Simulation summary

We ran transition-state theory on r2SCAN+rVV10 on the reaction SiMe3(NMe2) → C5H14NSi* + H* (by C-H scission; SiMe3(NMe2) = (dimethylamino)trimethylsilane) on clean (100) surface of TiC (1.21 nm² cell, gas at 10 Pa) (remark: this method missed its lab check on sticking probabilities; the product can fall back, so it assumes a further step that takes 1 s; with estimated vibrations) and found that its log10 of the net rate per site in s⁻¹ at 150 °C, ignoring competing reactions is -14.8, its log10 of the net rate per site in s⁻¹ at 250 °C, ignoring competing reactions is -15.1, its log10 of the net rate per site in s⁻¹ at 350 °C, ignoring competing reactions is -15.2 and its log10 of the net rate per site in s⁻¹ at 450 °C, ignoring competing reactions is -15.3. We ran transition-state theory on r2SCAN+rVV10 on (cyclopentadienyl)tris(dimethylamido)hafnium adsorbed on a full inhibitor layer of (dimethylamino)trimethylsilane (bound by SiMe3(NMe2) + H* → SiC3H9* + C2H7N; 2.8 per nm²) on amorphous SiO2 with 4.1 OH per nm² (1.45 nm² cell, gas at 10 Pa) (remark: not checked against measurements; one patch of a glass that a learned potential made; the slab has a lower form; with estimated vibrations) and found that its log10(equilibrium coverage) of the molecularly adsorbed species at 250 °C, as a fraction of sites and with reactions neglected is -10.0. When SiI adsorbed on the Mo(110) surface precovered with 16.9 × 10^14 Si atoms/cm² (1.12 nm² cell) is calculated with optB88-vdW//rev-vdW-DF2 (remark: the same calculation in rev-vdW-DF2 missed its lab check on clean surfaces; the surface itself rearranges), the reaction energy to form it from the gases SiH4, HI and H2 is -1.19 eV and the shift in adsorption energy vs. the clean surface (positive if weaker) is 1.26 eV. When the gas-phase dissociative electron attachment e⁻ + SnH3(OMe) → SnH2(OMe)⁻ + H is calculated with B2GP-PLYP-D3(BJ)//ωB97X-D3(BJ) (remark: not checked against measurements), the thermodynamic threshold energy at 0 K is 0.90 eV. We ran ωB97X-D3(BJ) on the reactant complex of the gas-phase reaction Hf(CH3O)3Cp + Si(OH)2(OSiH3)2 → Hf(OSi(OH)(OSiH3)2)(CH3O)2Cp + CH3OH (singlet; second reactant: a molecular model of a geminal silanol; surface modeled: silica) and found that its H–O distance (bond formed in the reaction) is 1.75 Å and its H–O Mayer BO (bond made in the reaction) is 0.08. When the reaction [C5H7O2]* + Ru(tmm)(CO)3 → [C5H7O2]Ru(tmm)(CO)2* + CO (Ru(tmm)(CO)3 = tricarbonyl(trimethylenemethane)ruthenium) at a full inhibitor layer of acetylacetone (enol) (bound by Hacac + NH2* → C5H7O2* + NH3; 3.4 per nm²), less one molecule per cell, on amorphous Si3N4 with 4.3 NH2 and 4.3 NH per nm² (1.16 nm² cell) is calculated with HSE06-D3(BJ)//r2SCAN+rVV10 (remark: not checked against measurements; its edge-sharing tetrahedra may be unusually reactive; one patch of a glass that a learned potential made; the slab has a lower form), the reaction energy from the separated reactants to the adsorbed products is 0.57 eV and the reaction energy from the separated reactants to the separated products is 0.76 eV. We ran ωB97M(2)//PBE0-D3(BJ) on the gas-phase reaction BH2I → BH + HI (remark: not checked against measurements; the saddle lies below the separated products) and found that its enthalpy of activation at 298 K (one step) is 412.3 kJ/mol. When tricarbonyl(trimethylenemethane)ruthenium adsorbed on a full inhibitor layer of butylphosphonic acid (bound by BuPO3H2 + OH* → PC4H10O3* + H2O; 3.4 per nm²), less one molecule per cell, on a-TiO2 (4.1 OH/nm²) (1.46 nm² cell) is calculated with HSE06-D3(BJ)//r2SCAN+rVV10 (remark: not checked against measurements; a better pose may have been missed; one patch of a glass that a learned potential made; the reference layer relaxed to a lower form), the energy of molecular adsorption, with negative values meaning bound is -0.56 eV. We ran HSE06 on r2SCAN geometries on a Ga atom (neighbours O at 1.83, 1.86, 1.87 and 1.90 Å; nearest metal Zn at 3.16 Å; 2.92 Å from the defect) at interstitial H (charge +1; as a hydroxyl; nearest metals Ga at 2.4 Å, In at 2.6 Å, Zn at 2.7 Å, Zn at 2.7 Å and Ga at 2.9 Å) in a-InGaZnO4 (cooling rate 3 K/ps) (remark: such values missed their lab check; a learned potential made the glass) and found that its C_Q (e²qQ/h) of ⁷¹Ga is 12.4 MHz and its EFG asymmetry parameter η is 0.09. When gaseous Mo(CO)2⁺ (sextet, cation of: dicarbonylmolybdenum) is calculated with r2SCAN-D4//ωB97X-D3(BJ), the ΔE_elec (quartet − sextet) is 0.00 eV. When the dissociation of adsorbed PH into adsorbed H and P on Al-terminated θ-CuAl2(001) is calculated with rev-vdW-DF2 (remark: not checked against measurements), the ΔE_rxn (species adsorbed separately) is -0.35 eV. When Cu3Al (Pmmn) (0.2 at.% excess Cu, with the a axis shorter than b) is calculated with r2SCAN + dilute-defect thermodynamics (remark: this method missed its lab check on diffusion in compounds), the apparent activation energy for a-axis diffusion by the Al vacancy mechanism at 300 °C, vacancy formation plus migration is 2.21 eV, the apparent activation energy for a-axis diffusion by the Cu vacancy mechanism at 300 °C, vacancy formation plus migration is 2.01 eV, the effective activation energy for diffusion along a via the Cu antisite-vacancy pair at 300 °C (formation + migration) is 2.02 eV and the E_a,eff(Cu_i, ∥a, 300 °C), formation plus migration is 3.25 eV. We ran vdW-DF2 on N2O at bare θ-TaN(0001) with Ta termination (coverage 1.12 per nm², intact) (remark: the same calculation in r2SCAN+rVV10 missed its lab check; the surface is metastable, as it has a lower form; at best metastable, as a reacted form is lower in r2SCAN+rVV10) and found that its energy of adsorption, negative when adsorption is favorable is -2.86 eV. We ran B2GP-PLYP-D3(BJ)//ωB97X-D3(BJ) on gaseous Si(OH)2 (name: dihydroxosilicon) (remark: not checked against measurements) and found that its ionisation energy (vertical) is 9.63 eV and its adiabatic ionisation energy is 8.99 eV. When gaseous SeO (name: selenium monoxide) is calculated with B2GP-PLYP-D3(BJ)//ωB97X-D3(BJ) (remark: the singlet is spin-contaminated, so the true gap is probably about twice this), the ΔE_elec(singlet − triplet) is 0.31 eV. When a C atom (bonded to 3 H and N; one of 8 alike) of gaseous tetrakis(dimethylamido)tin (Sn(NMe2)4) (isolated molecule) is calculated with r2SCAN ΔSCF on r2SCAN+rVV10 geometries, the vacuum-referenced C 1s core-level binding energy calibrated against one experimental peak is 290.97 eV, the E_B(C 1s) − E_B(C 1s of C bonded to 4 H in gas-phase CH4) is 0.13 eV, the C 1s binding-energy shift excluding final-state relaxation, relative to C coordinated to 4 H in gaseous CH4 is 0.99 eV and the C 1s core-level shift minus its initial-state part, relative to C bonded to 4 H in gas-phase CH4 is -0.86 eV. We ran a collision-limit estimate on ωB97M-V//PBE0-D3(BJ) on the gas-phase reaction [V(OEt)4]2 → 2 V(OEt)4 (remark: not checked against measurements; a ground state's spin is unsure) and found that its upper-bound log10 k(p→∞) at 200 °C, with k in s⁻¹ is 9.0, its upper-bound log10 k(p→∞) at 300 °C, with k in s⁻¹ is 11.2 and its upper-bound log10 k(p→∞) at 400 °C, with k in s⁻¹ is 12.7. We ran HSE06 on CaAg2 (Imma) (r2SCAN structure, axes a < b < c) and found that its Sharvin conductance per unit area through the (001) plane is 0.489 ×10¹⁵ S/m², its Sharvin conductance per unit area through the (100) plane is 0.568 ×10¹⁵ S/m², its Sharvin conductance per unit area through the (010) plane is 0.434 ×10¹⁵ S/m², its Sharvin conductance per unit area through the (110) plane is 0.561 ×10¹⁵ S/m², its Sharvin conductance per unit area through the (101) plane is 0.560 ×10¹⁵ S/m² and its Sharvin conductance per unit area through the (011) plane is 0.457 ×10¹⁵ S/m². We ran RPBE on r2SCAN geometries on slip along [001] on the (010) plane of palladium monogermanide (Pnma) (between atomic planes 1.78 Å apart, axes b < a < c) (remark: not checked against measurements) and found that its unstable stacking fault energy γ_usf with relaxation only normal to the slip plane is 998 mJ/m². We ran RPBE on rescaled r2SCAN geometries on a free-standing (100) slab, 1.21 nm thick, of niobium arsenide (I41md) (7 atomic layers, 300 K, current along [010]) (remark: not checked against measurements; functionals differ widely on its moments; very sensitive to the Fermi level) and found that its ballistic electrical conductance per unit transverse length is 3.37 G₀/nm, its ballistic electrical conductance divided by cross-section area is 0.214 ×10¹⁵ S/m², its ballistic conductance per area normalized to the bulk value is 3.99, its conductivity normalised by its bulk value at the same constant τ is 1.68 and its ratio of majority-spin to total ballistic conductance is 47 %. When an O atom (bonded to 1 In and 3 Zn at 1.93 to 2.21 Å) in amorphous oxide with a metal composition of In:Ga:Zn = 5:1:6 (defect-free, quenched sample 4) is calculated with LAK on r2SCAN geometries (remark: such values missed their lab check; a learned potential made the glass), the ¹⁷O quadrupolar coupling constant C_Q is 3.00 MHz. When the reaction Ir(Me-amd)* → Ir* + Me-amd* on Al/Ir-terminated IrAl(110) (Me-amd: N,N'-dimethylacetamidinate) is calculated with harmonic transition-state theory on RPBE//rev-vdW-DF2, the log10 of the forward rate constant in s⁻¹ at 200 °C is -0.3, the log10 of the forward rate constant in s⁻¹ at 300 °C is 1.7, the log10 of the forward rate constant in s⁻¹ at 400 °C is 3.0 and the log10 of the reverse rate constant in s⁻¹ at 300 °C, per site at unit coverages is 8.8. When the first activated complex in the rupture of the Si-O bond of the SiO2 model cluster Si(OSiH3)2F-OSiH3 by H2O in aqueous medium (3 further explicit waters, in pure water, associative path; at this point: Si-O forms) is calculated with B3LYP-D4/C-PCM, the Si–O distance to the leaving group is 1.633 Å, the magnitude of the imaginary vibrational frequency is 120 cm-1, the forming Si–O bond distance is 2.320 Å and the angle of the bond being formed to the leaving-group bond is 81 deg. We ran optB86b-vdW on monolayer HfS2 supported by a polar CuInP2S6 monolayer (√3×√3 on 1×1 cells, rotated by 30°, the polar layer strained to fit, the polar layer's dipole towards HfS2, which lies on its side with the Cu) (remark: not checked against measurements) and found that its energy per unit area required to separate the layers is 21.98 meV Å⁻², its interlayer distance between facing atomic planes is 3.020 Å and its ΔV (vacuum above minus vacuum below) is 0.444 V. When gaseous InMe2 (name: dimethylindium) is calculated with PBE0-D3(BJ)//ωB97X-D3(BJ) (remark: not checked against measurements), the ionisation energy (vertical) is 6.82 eV, the adiabatic ionisation energy is 5.81 eV, the vertical electron affinity (VEA) is 0.74 eV, the adiabatic electron affinity is 1.16 eV and the negative-ion vertical detachment energy is 1.38 eV. We ran PBEsol at r2SCAN's lattice on the C_Si-Cl_C complex in 4H-silicon carbide (4H polytype, charge +3, Cs symmetry) and found that its mean C–C distance (defect C to 3 neighbours) is 1.522 Å. When the reactant complex of the gas-phase abstraction WH2Cp2 + Cl → WHCp2 + HCl (doublet) is calculated with ωB97X-D3(BJ), the W-H internuclear distance for the bond broken in going from reactants to products is 1.69 Å, the Mayer bond order for the tungsten–hydrogen bond that undergoes cleavage in the reaction is 0.88, the Cl–H distance (bond formed in the reaction) is 2.66 Å and the Cl–H Mayer BO (bond made in the reaction) is 0.00. When P21/c-phase Hf0.5Zr0.5O2 with 6.25% of cation sites La, 6.25% of cation sites Ga and 3.12% of O sites vacant to compensate charge (stress-free, one quasi-random Hf14Zr14La2Ga2O62 cell) is calculated with r2SCAN+rVV10, the ECN of Ga is 4.6, the mean bond length at Ga sites is 1.960 Å, the ECN of O is 3.3 and the mean bond length at O sites is 2.126 Å. When the reaction [C4H9O3P]H* + MoCl5 → [C4H9O3P]MoCl4* + HCl at a full inhibitor layer of butylphosphonic acid (bound by BuPO3H2 → PC4H10O3* + ½ H2; 5.4 per nm²) on Cu(111) (clean surface) (1.48 nm² cell, gas at 10 Pa) is calculated with transition-state theory on r2SCAN+rVV10 (remark: not checked against measurements; from a constrained structure, not a true saddle; with estimated vibrations), the log10 of the reaction probability at 400 °C is -23.2. We ran r2SCAN+rVV10 on the reaction HfCp(NMe2)3 → C11H22HfN3* + H* (by C-H scission; HfCp(NMe2)3 = (cyclopentadienyl)tris(dimethylamido)hafnium) at a full inhibitor layer of ethanethiol (bound by EtSH → C2H5S* + ½ H2; 6.3 per nm²) on bare Ru(0001) (1.57 nm² cell) (remark: not checked against measurements; an unconfirmed saddle) and found that its energy of the transition state with respect to the separated reactants is 2.08 eV, its activation barrier relative to the adsorbed state is 2.81 eV and its ΔE_TS = E_TS(with inhibitor) − E_TS(without inhibitor), best site on each surface is 5.14 eV. When wurtzite GaN alloyed with Li and Zr at 4.17% and 8.33% of the cation sites, respectively (stress-free, one quasi-random Ga42Zr4Li2N48 cell) is calculated with r2SCAN+rVV10, the V per cation is 23.27 Å³, the unit-cell c/a ratio is 1.616 and the mean internal coordinate u is 0.3786. We ran r2SCAN+rVV10//rev-vdW-DF2 on the reaction Al(C2H5)(dmap)* → Al(C2H5)* + dmap* on Al/Ni-terminated NiAl(110) (dmap: 1-dimethylamino-2-propoxide) (remark: this method puts whole depositions too far uphill) and found that its ΔE_rxn (species adsorbed separately) is 0.83 eV.